Computed values

Task: estimate the r2SCAN meta-GGA result for La2TiPt4Sn3 in P-4m2.
Answer: average QTAIM charge of La 1.62 e, average QTAIM charge of Ti 1.38 e, average QTAIM charge of Pt -1.48 e and average QTAIM charge of Sn 0.44 e

Q: What does r2SCAN meta-GGA give for EuPd2P2 in I4/mmm?
A: The average QTAIM charge of Eu is 1.42 e, the average QTAIM charge of Pd is -0.23 e and the average QTAIM charge of P is -0.48 e.

Q: What does r2SCAN meta-GGA give for EuCu5Al7 in Imm2?
A: The average QTAIM charge of Eu is 1.13 e, the average QTAIM charge of Cu is -1.16 e and the average QTAIM charge of Al is 0.67 e.

Task: estimate the r2SCAN meta-GGA result for NiRhCu2 in P4mm.
Answer: average QTAIM charge of Ni 0.09 e, average QTAIM charge of Rh -0.19 e and average QTAIM charge of Cu 0.05 e

Q: What does r2SCAN meta-GGA give for V2CuAl3 in P63/mmc?
A: The average QTAIM charge of V is 0.59 e and the average QTAIM charge of Cu is -2.71 e.

Task: estimate the r2SCAN meta-GGA result for CoAl3 in P63/mmc.
Answer: average QTAIM charge of Co -4.40 e and average QTAIM charge of Al 1.47 e

Q: What does r2SCAN meta-GGA give for Mg3Pt2Ge3 in Cmcm?
A: The average QTAIM charge of Mg is 1.62 e, the average QTAIM charge of Pt is -1.80 e and the average QTAIM charge of Ge is -0.42 e.

Task: estimate the r²SCAN+rVV10 result for NaBrO2·3H2O in P-1.
Answer: average QTAIM charge of Na 0.89 e, average QTAIM charge of H 0.62 e, average QTAIM charge of Br 1.12 e and average QTAIM charge of O -1.15 e

Q: What does r2SCAN meta-GGA give for VCo2Zn in Fm-3m?
A: The average QTAIM charge of V is 1.02 e, the average QTAIM charge of Co is -0.50 e and the average QTAIM charge of Zn is -0.02 e.

Q: What does r²SCAN+rVV10 give for InCrTe3 in P21/m?
A: The average QTAIM charge of In is 0.83 e, the average QTAIM charge of Cr is 1.02 e and the average QTAIM charge of Te is -0.62 e.

Q: What does r²SCAN+U give for Hg2MoF5 in C2/m?
A: The average QTAIM charge of Hg is 0.48 e, the average QTAIM charge of Mo is 2.58 e and the average QTAIM charge of F is -0.71 e.

Task: estimate the r2SCAN meta-GGA result for Mg3Au4Ga in P4/mmm.
Answer: average QTAIM charge of Mg 1.63 e, average QTAIM charge of Au -1.34 e and average QTAIM charge of Ga 0.48 e

Q: What does r2SCAN meta-GGA give for NdSF in P4/nmm?
A: The average QTAIM charge of Nd is 2.13 e, the average QTAIM charge of S is -1.29 e and the average QTAIM charge of F is -0.84 e.

Q: What does r2SCAN meta-GGA give for Ba2CaAl2Ge2 in Immm?
A: The average QTAIM charge of Ba is 1.11 e, the average QTAIM charge of Ca is 1.40 e and the average QTAIM charge of Ge is -2.19 e.

Task: estimate the r2SCAN meta-GGA result for ScNiC2 in P4/nmm.
Answer: average QTAIM charge of Sc 1.75 e, average QTAIM charge of Ni 0.26 e and average QTAIM charge of C -1.01 e

Task: estimate the r²SCAN+rVV10 result for Ba2MgIn2As4 in C2/m.
Answer: average QTAIM charge of Ba 1.34 e, average QTAIM charge of Mg 1.61 e, average QTAIM charge of In 0.69 e and average QTAIM charge of As -1.42 e

Task: estimate the r2SCAN meta-GGA result for cesium dihydrogen phosphate in P21/m.
Answer: average QTAIM charge of Cs 0.92 e, average QTAIM charge of H 0.67 e, average QTAIM charge of P 3.88 e and average QTAIM charge of O -1.53 e

Task: estimate the r2SCAN meta-GGA result for ZrMoAl in Amm2.
Answer: average QTAIM charge of Zr 1.26 e, average QTAIM charge of Mo -1.41 e and average QTAIM charge of Al 0.16 e

Task: estimate the r2SCAN meta-GGA result for LTO lanthanum cuprate.
Answer: average QTAIM charge of La 2.10 e, average QTAIM charge of Cu 1.13 e and average QTAIM charge of O -1.33 e

Q: What does r²SCAN+rVV10 give for MnSbO in P4/nmm?
A: The average QTAIM charge of Mn is 1.46 e, the average QTAIM charge of Sb is -0.14 e and the average QTAIM charge of O is -1.32 e.

Task: estimate the r²SCAN+U result for titanium borate in C2/c.
Answer: average QTAIM charge of Ti 2.14 e, average QTAIM charge of B 2.42 e and average QTAIM charge of O -1.52 e

Q: What does r2SCAN meta-GGA give for AcNpPO2 in Cmcm?
A: The average QTAIM charge of Ac is 2.21 e, the average QTAIM charge of Np is 1.98 e, the average QTAIM charge of P is -1.58 e and the average QTAIM charge of O is -1.30 e.

Q: What does r2SCAN meta-GGA give for Cr3RuIr4 in Pmma?
A: The average QTAIM charge of Cr is 0.97 e, the average QTAIM charge of Ru is 0.07 e and the average QTAIM charge of Ir is -0.75 e.

Task: estimate the r²SCAN+rVV10 result for K4Sr2TiP4 in Cc.
Answer: average QTAIM charge of K 0.74 e, average QTAIM charge of Sr 1.42 e, average QTAIM charge of Ti 1.54 e and average QTAIM charge of P -1.83 e